1. rock-salt lead selenide, Pt_i defect, best-case growth conditions for incorporation, μ_Pt = -0.03 eV with the elemental standard state as zero: r²SCAN+rVV10 with HSE06 band edges (remark: a lower state may be missing; not checked against measurements) charge-state 0 formation energy (EF at the VB maximum) 1.25 eV, defect formation enthalpy with the Fermi energy at midgap 1.25 eV
2. InGaZnO4 in the amorphous phase, O atom (bonded to 1 In, 1 Ga and 2 Zn; 3.09 Å from the defect) at an O vacancy holding two H (charge 0; as one H on metal and a hydroxyl; the missing O was bonded to 3 In; nearest metals In at 2.0 Å, In at 2.2 Å, In at 2.3 Å, Zn at 3.0 Å and In at 3.2 Å): r²SCAN (remark: not checked against measurements; a learned potential made the glass; includes a lasting rearrangement of the glass; with the core hole its sign may differ) initial-state contribution to the O 1s binding energy shift from the average over O atoms in the defect-free film 0.31 eV, change in the atom's initial-state O 1s binding energy on introducing the defect -0.07 eV
3. hexagonal molybdenum monocarbide (MoC) (P-6m2), Re_i defect: RPBE on r²SCAN geometries (remark: not checked against measurements; it pushes an atom of Mo off its site) solution energy of Re relative to bulk Re 8.87 eV
4. β-Ga2O3 (C2/m) with Bi on 1.67% of the Ga sites (6.3×10²⁰ cm⁻³), periodic array of neutral dopants, site beside 6 O, at the undoped r2SCAN lattice, no spin-orbit coupling: LAK on r²SCAN geometries (remark: not checked against measurements; other states lie between the host-like edges) theoretical Eg between filled and empty bands (doped supercell, sampled k-points) 2.138 eV
5. CHNH2* → CHNH* + H* step on a θ-CuAl2(101) slab with mixed Al/Cu termination: RPBE//rev-vdW-DF2 (remark: not checked against measurements) ΔE of reaction with adsorbates at infinite separation -0.15 eV
6. Zr in place of one Co atom in the top plane of the Co/Si-terminated CoSi2(110) surface, Zr relaxes off the site: rev-vdW-DF2 Δz of Zr from the topmost clean-surface atoms (positive outward) 0.90 Å, distance of Zr from the ideal lattice position 0.90 Å, minimum Zr–Si interatomic distance 2.67 Å, net charge on zirconium (Bader partitioning) 1.17 e, largest host-lattice atomic displacement u_max 0.27 Å
7. hydroxylated anatase TiO2(001), with 4.7 terminal OH per nm², reaction O-H* + O-TiI3* → (O)2TiI2* + HI (later ligand exchange; following O-H* + TiI4 → O-TiI3* + HI; the grafted Ti is bonded to one O and one OH of the surface), 1.28 nm² cell: r²SCAN+rVV10 ΔZPE‡ -0.08 eV, zero-point vibrational energy (ZPVE) correction to the reaction energy for forming the separated products -0.16 eV
8. HF/AcOH-induced Si–O scission in Si(OH)2F-OSiH3 (a cluster mimicking SiO2) in aqueous medium, 1 M pre-complexed etchant, +3 explicit H2O, associative route: ωB97M-V/SMD//B3LYP-D4 (remark: this method missed its lab check) complexation free energy at 25 °C (reactant complex minus separated reactants) 11.9 kJ/mol